First-principles data

Crystal  System  Functional  Remark  Lattice constant along the armchair axis [Å]  Lattice constant along the zigzag axis [Å]  Thickness between its outer atomic planes [Å]  Polar displacement of the metals along the armchair axis [Å]  Electrostatic potential step (vacuum above minus below) [V]
2D Si2STe (SnS prototype), top Si+S, bottom Si+Te  relaxed from a polar start  r2SCAN+rVV10  not checked against measurements; another form is lower than the polar one  4.608  3.706  2.58  0.627  -0.219